ωB97M-V/C-PCM//B3LYP-D4 gives the aqueous cleavage of the Si-Ge bond of Si(GeH3)(OH)2-GeH3 (a cluster model of SiGe) by HF (6 further explicit waters, etchant at 1 mol/L, associative path) (remark: this method missed its lab check) a Gibbs free energy of the product complex relative to the separated reactants at 25 °C of -91.8 kJ/mol.
r2SCAN-D4/SMD//B3LYP-D4 gives scission of the silicon–oxygen bond of Si(OH)₃-OB(OH)₂, a cluster model of borosilicate glass, by HF₂⁻ accompanied by NH₄⁺ in water (3 further explicit waters, etchant at 1 mol/L, its parts already together, associative path) (remark: this method missed its lab check) a Gibbs free energy of the product complex relative to the separated reactants at 25 °C of -7.6 kJ/mol.
ωB97M-V/SMD//B3LYP-D4 predicts that bond-breaking attack by aqueous H₂O₂, whose O–O bond stays intact, on the Sn–O bond of the Sn-silicate model cluster Sn(OH)₃–OSi(OH)₃ (3 further explicit waters, etchant at 1 mol/L, a path on which the metal first binds the new group) (remark: this method missed its lab check; includes the metal's uptake of water; the metal may hold too few waters; forms with a further bridge, which can be much lower, were left out) has a Gibbs free energy of the product complex relative to the separated reactants at 25 °C of -19.6 kJ/mol.
PBE0-D3(BJ)/SMD//B3LYP-D4 gives F⁻-induced Si–Si bond scission in the silicon model cluster SiH(SiH₃)₂–SiH₃ in water (2 further explicit waters, etchant at 1 mol/L, associative path) (remark: this method missed its lab check) a Gibbs free energy of the product complex relative to the separated reactants at 25 °C of 0.2 kJ/mol.
ωB97M-V/C-PCM//B3LYP-D4 predicts that the aqueous cleavage of the Si-F bond of Si(OH)3-F by water (helped by F⁻) (3 further explicit waters, etchant at 1 mol/L, associative path) (remark: this method missed its lab check) has a Gibbs free energy of the product complex relative to the separated reactants at 25 °C of 1.6 kJ/mol.
PBE0-D3(BJ)/SMD//B3LYP-D4 predicts that the reaction in water of the HF₂⁻ anion with the silicon nitride model compound Si(OH)₃-NH₂ to break the Si–N bond (1 further explicit water, etchant at 1 mol/L, associative path) (remark: this method missed its lab check; with so few waters the separated reactants lie too high, so the etchant seems too reactive) has a Gibbs free energy of the product complex relative to the separated reactants at 25 °C of -45.9 kJ/mol.
r2SCAN-D4/SMD//B3LYP-D4 predicts that the cleavage of the Ga-O bond in Ga(OH)₂(H₂O)-OSi(OH)₃ (a model cluster for Ga silicate) by aqueous H₃PO₄ (3 further explicit waters, etchant at 1 mol/L, a path on which the metal first binds the new group) (remark: this method missed its lab check; includes the metal's uptake of water; the metal may hold too few waters; forms with a further bridge, which can be much lower, were left out) has a Gibbs free energy of the product complex relative to the separated reactants at 25 °C of -38.2 kJ/mol.
PBE0-D3(BJ)/SMD//B3LYP-D4 predicts that the aqueous cleavage of the Si-Ge bond of SiH(OH)2-GeH3 (a cluster model of SiGe) by F⁻ with NH4⁺ (3 further explicit waters, etchant at 1 mol/L, its parts already together, associative path) (remark: this method missed its lab check) has a Gibbs free energy of the product complex relative to the separated reactants at 25 °C of -67.7 kJ/mol.
PBE0-D3(BJ)/SMD//B3LYP-D4 predicts that Si-Si cleavage by HF₂⁻(aq) in SiGe modeled as the Si(OH)₃-Si(SiH₃)₂GeH₃ cluster (3 further explicit waters, etchant at 1 mol/L, associative path) (remark: this method missed its lab check) has a Gibbs free energy of the product complex relative to the separated reactants at 25 °C of -77.0 kJ/mol.
r2SCAN-D4/SMD//B3LYP-D4 gives H₃O⁺-assisted cleavage of the Si–O bond by H₃PO₄ in water for the Si(OH)₂F-OSi(OH)₃ cluster model of SiO₂ (3 further explicit waters, etchant at 1 mol/L, its parts already together, associative path) (remark: this method missed its lab check) a Gibbs free energy of the product complex relative to the separated reactants at 25 °C of 30.4 kJ/mol.
ωB97M-V/C-PCM//B3LYP-D4 gives F⁻-induced Si–Si bond scission in the silicon model cluster SiH₂(SiH₃)–SiH₃ in water (6 further explicit waters, etchant at 1 mol/L, associative path) (remark: this method missed its lab check) a Gibbs free energy of the product complex relative to the separated reactants at 25 °C of -35.0 kJ/mol.
LC-ωPBE-D3(BJ)/SMD//B3LYP-D4 gives the aqueous HF + HCl etch step that breaks the Si-O bond of the SiO₂ model cluster Si(OH)F₂-OSi(OH)₃ (3 further explicit waters, etchant at 1 mol/L, its parts already together, associative path) (remark: this method missed its lab check) a Gibbs free energy of the product complex relative to the separated reactants at 25 °C of 22.9 kJ/mol.